First-principles data

r2SCAN+rVV10//rev-vdW-DF2 predicts that SiH₃Cl(ad) → SiH₂Cl(ad) + H(ad) on Ni/Si-terminated NiSi(111) precovered with 6.9 × 10¹⁴ Cl atoms/cm² (lateral cell area: 1.16 nm²) (remark: the same calculation in rev-vdW-DF2 missed its lab check on clean surfaces' barriers) has an activation energy from the adsorbed reactant of 0.52 eV. RPBE//rev-vdW-DF2 gives the reaction IrCp(CO)2* → Ir(cyclo[CCHCHCHCH])(CO)2* + H* on Ir(111) precovered with 5.6 CO per nm² (lateral cell area: 1.61 nm²) (remark: an adsorbate's ring lies on the surface, and has nearly left its metal; the reactant is unbound in this method, so this means little) an activation energy from the adsorbed reactant of 0.61 eV.